First-principles data

adsorbate-free AlN(10$\bar{1}$0), neutral C atom on N's site, 1.23 nm² surface cell
functional: r2SCAN+rVV10
Bader charge of the C atom (in the top atomic layer): -2.30 e
Bader charge of the C atom (in the second atomic layer): -2.64 e
Bader charge of the C atom (in the third atomic layer): -2.57 e
Bader charge of the C atom (in the fourth atomic layer): -2.54 e
Bader charge of the C atom (in the sixth atomic layer): -2.53 e

antipolar Pbca-Hf$_{0.5}$Zr$_{0.5}$O$_{2}$ with 6.25% of the host cations replaced by lanthanum and 1.56% of the oxygen sites left vacant to compensate, lattice-matched to the polar phase's (111) plane under -2% biaxial strain, own minimum-energy orientation, cation disorder from a single Hf$_{15}$Zr$_{15}$La$_{2}$O$_{63}$ SQS
functional: LDA
remark: not checked against measurements
shortest edge of the pseudocubic cell: 4.959 Å
middle edge of the pseudocubic cell: 5.017 Å
longest edge of the pseudocubic cell: 5.184 Å

bare Mo(110), N atom (bonded to N, and to 3 Mo of the surface) of intact adsorbed N2O, coverage 0.89 per nm²
functional: RPBE ΔSCF on r2SCAN+rVV10 geometries
remark: not checked against measurements; at best metastable, as a reacted form is lower
core-level N 1s binding-energy shift (relative to N bonded to N in gaseous N2O, after adding the adsorbate-free surface's work function): -5.90 eV

bare Ru(0001), reaction RuO4 → RuO3* + O* at a full inhibitor layer of (dimethylamino)trimethylsilane (bound by SiMe3(NMe2) → SiC5H14N* + ½ H2; 1.9 per nm²), less one molecule per cell,, 1.57 nm² cell
functional: r2SCAN+rVV10
remark: not checked against measurements; an unconfirmed saddle
transition-state energy (relative to the separated reactants): -5.63 eV
shift of the transition-state energy by the inhibitor (inhibited less uninhibited surface, each at its best site): -0.37 eV

α-Al2O3 (R-3c), C on Al's site next to interstitial H, charge 0, C3 symmetry, local vibrational mode: the highest of 4, mainly a stretch of C-H
functional: HSE06 at r2SCAN's lattice
harmonic wavenumber: 3662 cm-1

the gas-phase oxidative addition IrCl(CO)2 + H2 → IrH2Cl(CO)2
functional: transition-state theory with Eckart tunneling on r2SCAN-D4//ωB97X-D3(BJ)
remark: the same calculation in ωB97M-V missed its lab check on rates; overstated, as the saddle lies below the reactants; may be far slower at low pressure
log10 of the rate constant in cm³ molecule⁻¹ s⁻¹ (100 °C, high-pressure limit): -9.7
log10 of the rate constant in cm³ molecule⁻¹ s⁻¹ (200 °C, high-pressure limit): -10.1
log10 of the rate constant in cm³ molecule⁻¹ s⁻¹ (300 °C, high-pressure limit): -10.3
log10 of the rate constant in cm³ molecule⁻¹ s⁻¹ (400 °C, high-pressure limit): -10.5

CH$_{3}$CHCH$_{2}$_ads → CH$_{2}$CHCH$_{2}$_ads + H_ads on silicon-terminated NiSi$_{2}$(111)
functional: optB88-vdW//rev-vdW-DF2
remark: not checked against measurements
reaction energy (each species adsorbed separately): 0.13 eV

the gas-phase dissociation CH2CHO → C2H3 + O, parent molecule: vinoxy radical
functional: PBE0-D3(BJ)//ωB97X-D3(BJ)
remark: not checked against measurements
bond dissociation energy at 0 K: 5.50 eV

appearance of Br⁺ from gaseous SeBr(NH$_{2}$) under electron impact (co-products: Se(NH$_{2}$) + 2 e⁻)
functional: r2SCAN-D4//ωB97X-D3(BJ)
remark: not checked against measurements
thermochemical threshold energy at 0 K: 13.99 eV

cubic LuAl$_{2}$ (No. 227), Cl substituting for Lu
functional: LAK + defect scattering theory
remark: not checked against measurements
residual resistivity in the dilute limit: 32.8 μΩ cm per at.%

F interstitial defect in amorphous Ga$_{2}$O$_{3}$, fluoride site at q = -1, F–Ga bond lengths 1.92 and 2.12 Å, Fermi level at the CBM, referenced to ½F$_{2}$
functional: r2SCAN
remark: a learned potential made the glass; not checked against measurements; one site in one model
formation energy (charge -1): -3.70 eV

amorphous InGaZnO4 (cooled at 3 K/ps), O atom (bonded to 1 Ga and 2 Zn; 3.26 Å from the defect) at an O vacancy (charge +2; the missing O was bonded to 2 In, 1 Ga and 1 Zn; nearest metals In at 2.4 Å, In at 2.5 Å, Zn at 2.5 Å, Ga at 2.9 Å and Ga at 3.4 Å)
functional: LAK on r2SCAN geometries
remark: such values missed their lab check; a learned potential made the glass
quadrupole coupling C_Q of ¹⁷O: 4.70 MHz